Computed values

formula	space group	system	functional	remark	ΔE_f [eV]
ordered Ta0.5Nb0.5P	C2, No. 5	neutral V_Ta defect (site 2 of 2), 36-atom supercell, referenced to the pure elements	r2SCAN+D3(BJ)-ATM	doubtful	4.75